| crystal | space group | theory | result |
|---|---|---|---|
| orthorhombic LaCoB$_{3}$O$_{7}$ | Cmme | r2SCAN+U | volume 9.2 Å3/atom |
| monoclinic C$_{4}$H$_{2}$CoN$_{2}$O$_{5}$S | P2$_{1}$ | r2SCAN+rVV10 | d$_{NN}$(O–H) 0.98 angstrom; d$_{NN}$(C–O) 1.24 angstrom; d$_{NN}$(C–N) 1.33 angstrom; d$_{NN}$(N–S) 1.63 angstrom; d$_{NN}$(Co–O) 2.00 angstrom |